Simulation summary

CdSn2As2 (R-3m, #166), (01-15) surface plane | RPBE (remark: relaxed again to a volume 9% larger than its try's) | DFT-RPBE CO adsorption energy -0.01 eV | DFT-RPBE COOH adsorption energy 0.08 eV | DFT-RPBE adsorption energy of CO relative to that of COOH -0.09 eV
La3Rh2 (R-3), (10-11) surface | RPBE | DFT-RPBE CO adsorption energy -1.496 eV
SnBi (I-4m2, #119), (100) surface plane | RPBE | DFT-RPBE CO adsorption energy -0.02 eV | DFT-RPBE COOH adsorption energy 0.31 eV | DFT-RPBE adsorption energy of CO relative to that of COOH -0.33 eV
AgSn4Se8 (R-3m, #166), (0001) surface plane | RPBE (remark: relaxed again to a c axis 8% longer than its try's) | DFT-RPBE CO adsorption energy -0.50 eV | DFT-RPBE COOH adsorption energy 0.48 eV | DFT-RPBE adsorption energy of CO relative to that of COOH -0.98 eV
molybdenum diphosphide (Cmc21, #36), (100) surface plane | RPBE | DFT-RPBE CO adsorption energy -1.44 eV
ZnTi6N4 (R-3m), (0001) surface | RPBE | DFT-RPBE CO adsorption energy -2.63 eV
LaVGe3 (P63/mmc, #194), (10-10) surface plane | RPBE | DFT-RPBE CO adsorption energy -0.34 eV
NbCuSi2 (P4/nmm, #129), (112) surface plane | RPBE | DFT-RPBE CO adsorption energy -1.29 eV
NaPb4Se5 (Immm, #71) | RPBE (remark: relaxed again to a volume 9% larger than its try's) | DFT-RPBE CO adsorption energy -0.09 eV
Zr4PdGa (I422), (001) surface | RPBE | DFT-RPBE CO adsorption energy -2.56 eV
δ-Sb2Te, (0001) surface plane | RPBE | DFT-RPBE CO adsorption energy 0.00 eV | DFT-RPBE COOH adsorption energy 0.82 eV | DFT-RPBE adsorption energy of CO relative to that of COOH -0.81 eV
Rh3Te4 (C2/m), (20-1) surface | RPBE | DFT-RPBE CO adsorption energy -1.01 eV | DFT-RPBE COOH adsorption energy -0.01 eV | DFT-RPBE adsorption energy of CO relative to that of COOH -1.00 eV